First-principles data

Li4SrBi2 (space group R-3m) by r²SCAN shifted to the HSE06 gap+SOC → computed onset–gap separation (E_onset − E_gap) 0.59 eV, energy at which direct absorption first reaches 10 per micrometre 1.89 eV, α at 589 nm (direct transitions only) 28 per μm, theoretical maximum power conversion efficiency of a 0.5 μm thick solar cell from direct absorption 7.0 %
Magnéli phase Ti6O11 by r²SCAN+U → bulk modulus divided by modulus of rigidity 2.12, longitudinal speed of sound 8.73 km/s, shear-wave speed c_s 4.70 km/s, average sound speed v_avg 5.24 km/s, Debye temperature 710 K, theoretical minimum κ_L 2.1 W/m·K
MnNiMg14O16 (space group Pmmm) by r²SCAN+U shifted to the HSE06 gap → static index of refraction (electronic only) 1.74, electronic dielectric constant 3.04, refractive index at a wavelength of 589 nm 1.76, birefringence in the long-wavelength limit 0.038, birefringence Δn at 589 nm 0.050, Abbe number 45
sulvanite VCu3S4 (space group P-43m) by DFT (r2SCAN) → bulk modulus divided by modulus of rigidity 1.67, longitudinal speed of sound 4.61 km/s, shear-wave speed c_s 2.66 km/s, average sound speed v_avg 2.95 km/s, Debye temperature 327 K, theoretical minimum κ_L 0.76 W/m·K
NbHfInO6 (space group P-31c) by DFT (r2SCAN) → volume per atom 12.3 Å^3/atom
ScSr3As3 (space group Pnma) by r²SCAN+rVV10 → C44 32.6 GPa, C55 27.7 GPa, C66 23.4 GPa
Sc5P4S (space group I4/m) by DFT (r2SCAN) → C11 220 GPa, C12 51.1 GPa, C13 38.6 GPa, C33 238 GPa, C44 61.2 GPa, C66 74.0 GPa
MnTiGe (space group P-62m) by DFT (r2SCAN) → ρ × λ (worst axis) 54.3 ×10⁻¹⁶ Ω m², transport spin polarization 35 %
MnAc2NaO6 (space group P21/c) by r²SCAN+U → ρ × λ (worst axis) 82.8 ×10⁻¹⁶ Ω m², transport spin polarization 100 %
CuNiCa (space group Cm) by DFT (r2SCAN) → mean Bader atomic volume of calcium 14.4 Å^3, mean Bader atomic volume of nickel 20.2 Å^3, mean Bader atomic volume of copper 20.0 Å^3
In2ZnTeS3 (space group P2/m) by r²SCAN+rVV10 → mean Bader atomic volume of zinc 14.4 Å^3, mean Bader atomic volume of indium 18.4 Å^3, mean Bader atomic volume of tellurium 40.5 Å^3, mean Bader atomic volume of sulfur 28.7 Å^3
Sn3Rh4La2 (space group Cmce) by DFT (r2SCAN) → absorption cross section per unit volume of a small sphere in water from 400 to 700 nm 16 μm²/μm³, absorption cross section per unit volume of a small sphere in water from 700 to 1350 nm 5.8 μm²/μm³